{"formula": "Nb8Mn", "sg": "I4/mmm", "xc": "DFT (r2SCAN)", "lattice constant a [Å]": 9.765, "lattice constant c [Å]": 3.239}
{"formula": "Sr2ZrMnO6", "sg": "Fm-3m", "case": "K substituting for Sr, 1 in 8", "xc": "r2SCAN+rVV10", "remark": "not the ground state; doubtful: the moment doesn't fit the electron count, so bands are partly filled on this k-mesh", "net spin moment of the cell [μB]": 12.58, "largest spin moment on one atom [μB]": 2.547}